Computed values

When Zr₇C₂ (No. 194) is calculated with r2SCAN, the cell volume per atom is 20 Å³ per atom.
When KSeO₂F (potassium fluoroselenite) (No. 62) is calculated with r2SCAN, the E_form is -1.6 eV per atom.
We ran r2SCAN on Ti₇Mn₈Ga (No. 160) and found that its cell volume per atom is 15 Å³ per atom.
We ran r2SCAN on SmMn₂Si₂ (No. 139) and found that its G is 69 GPa and its elastic modulus (E) is 166 GPa.
When MgZn3Se4 (I-42m) is calculated with HSE06, with r2SCAN's spin-orbit correction, the computed band-gap energy (Eg) in the PV cell is 2.50 eV.
We ran r2SCAN+rVV10 on Bi₂IrTe₅ (No. 147) and found that its magnetic moment is 0.0 μ_B/atom.
We ran r2SCAN on ZrCu5 (F-43m) and found that its E_form is -0.1 eV per atom.
We ran r2SCAN on SrCaZnGeS₅ (No. 29) and found that its magnetic moment is 0.0 μ_B/atom.